DFT results

crystal	space group	system	theory	result
hexagonal Cr$_{2}$CN	No. 187	superlattice period 1 + 1	GGA-PBEsol	mean density of states in a window of roughly ±0.4 eV centred on E$_{F}$ 0.495 states/eV per atom
PdAg4	Immm	-	M11-L	mean density of states in a window of roughly ±0.4 eV centred on E$_{F}$ 0.262 states/eV per atom
MgAgHf2Zr2Pd2	P4mm	2 + 2 superlattice	GGA-PBEsol	mean density of states in a window of roughly ±0.4 eV centred on E$_{F}$ 0.556 states/eV per atom
ZnCoPd6	P-6m2	1 + 1 superlattice	HSE	mean density of states in a window of roughly ±0.4 eV centred on E$_{F}$ 0.566 states/eV per atom; spin polarization ratio near the Fermi energy -49.51 %; maximum site-projected spin moment 2.460 Bohr magnetons
hexagonal Ni$_{2}$Ru$_{3}$Y	No. 191	-	MS-B86bl	mean density of states in a window of roughly ±0.4 eV centred on E$_{F}$ 1.100 states/eV per atom
orthorhombic ordered GeAs$_{0.5}$P$_{0.5}$	No. 38	superlattice period 1 + 1	GGA-PBEsol	mean density of states in a window of roughly ±0.4 eV centred on E$_{F}$ 0.259 states/eV per atom
tetragonal PtCoMo$_{2}$	No. 139	-	WC	mean density of states in a window of roughly ±0.4 eV centred on E$_{F}$ 0.823 states/eV per atom
monoclinic MoNbAs$_{2}$	No. 5	superlattice period 3 + 3	r²SCAN	mean density of states in a window of roughly ±0.4 eV centred on E$_{F}$ 0.494 states/eV per atom; VRH shear modulus G 102.3 GPa; Hill-averaged Young's modulus 258.7 GPa; Poisson's ratio ν$_{H}$ in the Hill approximation 0.264; polycrystalline longitudinal sound velocity 6.186 km/s; polycrystalline transverse sound velocity 3.501 km/s